Computed values

With PBEsol, we obtain for the band of the rock of CH3 bonded to Si (the 3rd highest in wavenumber of 3 such; one mode per cell) at the reacting site before the step O-SiMe3* + [AlMe2(OiPr)]2 → O-Al2Me3(OiPr)2* + SiMe4 (earlier: SiMe3(NMe2) binds at O-H and loses NMe2 as HNMe2) on α-cristobalite SiO2(101) with a single-silanol density of 4.9 nm⁻² (A_cell = 1.6 nm²) (remark: not checked against measurements; less sure, as it couples to atoms that were held) an infrared intensity (per cell, field normal to the surface) of 0.0 km/mol.